DFT results

| crystal | space group | case | functional | remark | result |
|---|---|---|---|---|---|
| amorphous phase of La₂Si₂O₇ | - | reaction Si-O + H2 → Si-H + H-O of one molecule with one Si-O bond, one scissile bond (1.63 Å, chosen for a low TS), attacked Si center bound to 4 O, leaving-group O to 1 Si and 2 La at 99° and 124° to the scissile bond | r2SCAN on r2SCAN+rVV10 geometries | the same calculation in r2SCAN+rVV10 missed its lab check on reaction energies; a learned potential made the glass; other bonds change too; the search is unsure in glasses with a metal; includes a lasting rearrangement of the glass | reaction energy (from the free gas and the empty glass, negative if favourable) 0.66 eV |
| calcium and tantalum co-doped tetragonal-phase Hf₀.₅Zr₀.₅O₂ (P42/nmc), at 6.25% and 12.5% of cation sites, respectively | - | zero stress, one Hf₁₃Zr₁₃Ta₄Ca₂O₆₄ special quasirandom structure (SQS) | r2SCAN+rVV10 | not checked against measurements; the tetragonal cell is distorted, and is tetragonal only on average | mean optical permittivity 4.84 |
| 2H-tungsten disulfide | - | S-site vacancy paired with C incorporated on the S sublattice, 2H polytype, at the measured lattice, charge -1, Cs but nearly C3v symmetry, local vibrational mode: the highest of 3 | RPBE | - | harmonic wavenumber 760 cm-1 |
| pentatitanium trisilicide | No. 193 | Hf incorporated on the Si sublattice | DFT-r2SCAN | not checked against measurements | solution energy (against bulk Hf and bulk Si) 4.16 eV |
| zinc-blende boron nitride | - | Si incorporated on the B sublattice paired with C incorporated on the B sublattice, charge +1, spin 1/2, about Cs symmetry, nucleus: B with 4 N at 1.54 to 1.60 Å, 2.59 Å from the atom with the most spin, mean of 2 alike | DFT-HSE06 | this charge is never the stable one; in a test radical the isotropic part was over 25% off the all-electron value | principal ¹¹B hyperfine value (smallest in size) 3.37 MHz; principal ¹¹B hyperfine value (middle in size) 4.15 MHz; principal ¹¹B hyperfine value (largest in size) 7.54 MHz; core-polarization part of the isotropic ¹¹B hyperfine coupling -0.88 MHz |
| the reaction Al(CH3)(Cp)* → Al(Cp)* + CH3* on Al/Ru-terminated RuAl(110) | - | - | harmonic transition-state theory on r2SCAN+rVV10//rev-vdW-DF2 | the same calculation in rev-vdW-DF2 missed its lab check on barriers; an adsorbate's ring lies on the surface, and has nearly left its metal; the slab's lower magnetic state isn't used | log10 of the forward rate constant in s⁻¹ (200 °C) 6.2; log10 of the forward rate constant in s⁻¹ (300 °C) 7.2; log10 of the forward rate constant in s⁻¹ (400 °C) 7.8; log10 of the backward rate constant in s⁻¹ (300 °C, per site at unit coverages) 10.6 |
| interstitial Si near the interface of Si4O5N2 on Si(001) | - | 0.3 Å into the amorphous Si4O5N2 from interface 1, bonded to 1 N + 3 Si at charge +2, bonded to 1 O + 2 Si at charge -2 | DFT-r2SCAN | one site in one model; shallow levels aren't counted | stable charge across the gap of Si 0.00 e |
| substitutional Nb on the Zr site in freestanding 1T-ZrSe₂ monolayer | - | - | r2SCAN+rVV10+SOC | depends on the cell's size; such values missed their lab check | transition level above valence band (0/-1) 0.61 eV; transition level below conduction band (0/-1) 0.08 eV; transition level relative to the vacuum level (0/-1) -5.22 eV |
| near-interfacial aluminum vacancy in the Al₂O₃/Al₀.₂₅Ga₀.₇₅N(0001) system | - | 4.1 Å into Al₀.₂₅Ga₀.₇₅N from interface 2, N-polarity (0001̄) face of Al₀.₂₅Ga₀.₇₅N touching Al₂O₃, 4 bonds to N | DFT-HSE06 | one site in one model; this method missed its lab check | effective correlation energy U (charge -1) 0.50 eV; effective correlation energy U (charge -2) 0.42 eV |
| rearranged form of bare monoclinic HfO2(001), then modified (O replaced by 2 F: 5.7 per nm²) | - | recoil ejection of F from the surface, kick along the outward normal to the F atom, which has 1 F-Hf bond to the surface and is outermost, 1.06 nm² cell at 0 K, one trajectory after a recoil of 8.017 eV | r2SCAN molecular dynamics | the fragment may still share charge with the slab where its flight was stopped | greatest force pulling the F back 3.73 eV/Å; rise of the F at the greatest force 0.54 Å; angle of its flight from the normal (as the F comes clear) 11 degrees; kinetic energy of its lateral motion (as the F comes clear) 0.07 eV; kinetic energy of the slab (as the F comes clear) 0.24 eV; largest displacement in the slab (as the F comes clear) 0.25 Å |
| amorphous multicomponent oxide with In, Ga and Zn cations in a mole ratio of 1:3:2 | - | In atom (neighbours O at 2.08, 2.09, 2.10, 2.17, 2.38 and 2.39 Å; nearest metal Zn at 2.94 Å; 2.59 Å from the defect) at interstitial H (charge +1; as a hydroxyl; nearest metals Zn at 2.3 Å, In at 2.6 Å, Ga at 2.8 Å, Zn at 2.9 Å and Ga at 2.9 Å) | HSE06 ΔSCF on r2SCAN geometries | not checked against measurements; a learned potential made the glass; includes a lasting rearrangement of the glass; without the cell's charged background, about 0.2 eV higher per unit of positive charge | core-level In 3d binding-energy shift (relative to its element's mean in the defect-free film) -0.10 eV |
| single Hf adatom at an A step (with a square microfacet) of Ru(0001) | - | - | transition-state theory on PBEsol | the same calculation in r2SCAN+rVV10 missed its lab check on barriers | rate per path of descending the step by a hop (25 °C) 0.015 s⁻¹; rate per path of descending the step by a hop (100 °C) 10 s⁻¹; rate per path of descending the step by a hop (250 °C) 17000 s⁻¹; rate per path of descending the step by a hop (400 °C) 1e+06 s⁻¹ |